DFT results

At the WC level, the neutral point defect $\mathrm{V_{Sb}}$ (next to 3 Cd and 1 Sn) in SnCdSb$_2$ (P3m1, #156) (supercell of 36 atoms) shows a density of states within about 0.4 eV of the Fermi level of 0.244 states/eV per atom. According to DFT (PBEsol), the neutral point defect $\mathrm{V_{C}}$ (site 1 of 3) in a sheet of Pb$_3$Si$_2$C$_3$ (supercell of 32 atoms) (remark: doubtful) has a density of states within about 0.4 eV of the Fermi level of 0.267 states/eV per atom. At the r2SCAN meta-GGA level, V substituting for W in Hf2Nb3WN6 (P3m1) (1 in 4) (remark: doubtful: the average over energy may be far from the value at the Fermi level itself, and can even change the other way) shows a density of states within about 0.4 eV of the Fermi level of 0.317 states/eV per atom. According to DFT (PBEsol), the neutral point defect $\mathrm{Si_{Ge}}$ in GeSi$_3$C$_3$Sn (Cm, #8) (supercell of 32 atoms) has a density of states within about 0.4 eV of the Fermi level of 0.140 states/eV per atom. At the DFT (PBEsol) level, SnMg$_3$ (Pm$\bar{3}$m, #221) (remark: doubtful) shows a density of states within about 0.4 eV of the Fermi level of 0.433 states/eV per atom. According to GFN1-xTB (tight binding), the neutral point defect $\mathrm{O_{i}}$ in MoNbSe$_4$ (P$\bar{6}$m2, #187) (supercell of 24 atoms) has a density of states within about 0.4 eV of the Fermi level of 0.414 states/eV per atom. According to DFT (PBEsol), the point defect $\mathrm{Si_{Al}}$ (site 1 of 3) in Al$_3$Hf (C2/m, #12) (1 out of 24) has a density of states within about 0.4 eV of the Fermi level of 0.282 states/eV per atom. According to DFT (PBE), RuRhAl2 (Pm) (remark: doubtful) has a density of states within about 0.4 eV of the Fermi level of 0.354 states/eV per atom. According to DFT (PBEsol), Ge$_3$Si$_2$C (Imm2, #44) has a density of states within about 0.4 eV of the Fermi level of 0.133 states/eV per atom. According to DFT (PBE), the point defect $\mathrm{Ir_{Co}}$ (site 2 of 2) in NiCo$_4$Si$_{10}$ (P$\bar{1}$, #2) (1 out of 8) has a density of states within about 0.4 eV of the Fermi level of 0.296 states/eV per atom. According to r²SCAN+D3(BJ), TiMo2TaS8 (Pmm2) has a density of states within about 0.4 eV of the Fermi level of 0.446 states/eV per atom. According to r2SCAN meta-GGA, Mg$_5$Li (P$\bar{6}$2m, #189) has a density of states within about 0.4 eV of the Fermi level of 0.327 states/eV per atom. According to r2SCAN meta-GGA, InCa$_2$N (P2$_1$/m, #11) has a density of states within about 0.4 eV of the Fermi level of 0.241 states/eV per atom. At the DFT (PBEsol) level, Si$_2$GeC (P$\bar{4}$m2, #115) shows a density of states within about 0.4 eV of the Fermi level of 0.201 states/eV per atom and a highest zone-centre vibration of the computed cell of 610.3 cm⁻¹. According to DFT (PBEsol), the point defect $\mathrm{N_{C}}$ in HfC (I4/mmm, #139) (biaxial ε$_∥$ = +1% on (001), 25% N) has a density of states within about 0.4 eV of the Fermi level of 0.176 states/eV per atom. According to DFT (PBEsol), the point defect $\mathrm{O_{N}}$ (site 1 of 2) in Hf$_4$CN$_2$ (I$\bar{4}$m2, #119) (1 out of 10) has a density of states within about 0.4 eV of the Fermi level of 0.476 states/eV per atom. According to DFT (PBEsol), the neutral point defect $\mathrm{La_{Pd}}$ (6-fold site) in Pd$_5$La (P6/mmm, #191) (supercell of 36 atoms) has a density of states within about 0.4 eV of the Fermi level of 0.627 states/eV per atom. According to revTPSS, the point defect $\mathrm{P_{C}}$ in TiHfC (R3m, #160) (biaxial ε$_∥$ = +0.5% on (0001), 25% P) has a density of states within about 0.4 eV of the Fermi level of 0.638 states/eV per atom. According to DFT (PBE), AlNb$_4$Te$_8$ (F$\bar{4}$3m, #216) (remark: doubtful) has a density of states within about 0.4 eV of the Fermi level of 0.570 states/eV per atom. When Ta (Im-3m) is measured, the shear modulus is 69.04 GPa (polycrystal, averaged literature data, extrapolated to 0 K with empirical linear temperature law), the Young's modulus is 186 GPa (body-centered cubic, 298 K), the C11 is 261 GPa (bcc), the C12 is 161 GPa (bcc) and the C44 is 82.5 GPa (bcc, 298 K). At the optB88-vdW level, Ta (Im-3m) shows a density of states within about 0.4 eV of the Fermi level of 1.320 states/eV per atom, a shear modulus (Hill average) of 65.43 GPa, a Young's modulus (Hill average) of 176.6 GPa, an elastic constant C11 of 270.0 GPa, an elastic constant C12 of 158.5 GPa and an elastic constant C44 of 72.83 GPa. At the DFT (PBEsol) level, PbSrGe$_2$O$_6$ (P4/mmm, #123) (remark: doubtful) shows a density of states within about 0.4 eV of the Fermi level of 0.020 states/eV per atom. At the WC level, PdSe2 (Pa-3) shows a density of states within about 0.4 eV of the Fermi level of 0.549 states/eV per atom. At the rev-vdW-DF2 level, the point defect $\mathrm{Hf_{Ta}}$ (next to 7 Ge and 3 Si) in Ta$_3$Ge$_5$Si (C2, #5) (1 out of 9) shows a density of states within about 0.4 eV of the Fermi level of 0.302 states/eV per atom. According to DFT-LDA, the neutral point defect $\mathrm{Ta_{W}}$ in WTaS$_2$Se$_2$ (P$\bar{6}$m2, #187) (supercell of 24 atoms) has a density of states within about 0.4 eV of the Fermi level of 0.470 states/eV per atom. According to PBE+D3(BJ), Al$_6$N$_5$P (P3m1, #156) has a density of states within about 0.4 eV of the Fermi level of 0.075 states/eV per atom. According to DFT (PBEsol), the point defect $\mathrm{O_{C}}$ in CrTi$_2$CN$_2$ (P$\bar{3}$m1, #164) (1 out of 4) has a density of states within about 0.4 eV of the Fermi level of 0.417 states/eV per atom, a spin polarisation near the Fermi level of 6.97 %, a net spin moment of the cell of 7.613 μB and a largest spin moment on one atom of 2.184 μB. According to DFT-LDA, the point defect $\mathrm{As_{Se}}$ in a sheet of FeSe (doped with 12.5% arsenic) (remark: doubtful) has a density of states within about 0.4 eV of the Fermi level of 0.848 states/eV per atom. At the r²SCAN+rVV10 level, NbFeBa$_2$O$_6$ (P4/mmm, #123) (remark: not the ground state) shows a density of states within about 0.4 eV of the Fermi level of 0.135 states/eV per atom, a spin polarisation near the Fermi level of -51.67 % and a largest spin moment on one atom of 3.824 μB. At the DFT (PBEsol) level, the point defect $\mathrm{Co_{Ru}}$ in Ru$_2$Th (I4$_1$/amd, #141) ((001)-oriented, in-plane biaxial strain of +1%, 1 of 16 sites doped) shows a density of states within about 0.4 eV of the Fermi level of 1.137 states/eV per atom, a spin polarisation near the Fermi level of -3.64 %, a net spin moment of the cell of 1.385 μB and a largest spin moment on one atom of 0.678 μB. At the LAK level, L12 Pt$_3$Y shows a density of states within about 0.4 eV of the Fermi level of 0.572 states/eV per atom. According to DFT (PBEsol), ZrHfCN (P3m1, #156) has a density of states within about 0.4 eV of the Fermi level of 0.319 states/eV per atom. At the PBE+D3(BJ) level, the neutral point defect $\mathrm{V_{Se}}$ in Ti$_2$S$_3$Se (P3m1, #156) (supercell of 24 atoms) (remark: doubtful: the average over energy may be far from the value at the Fermi level itself, and can even change the other way) shows a density of states within about 0.4 eV of the Fermi level of 0.449 states/eV per atom.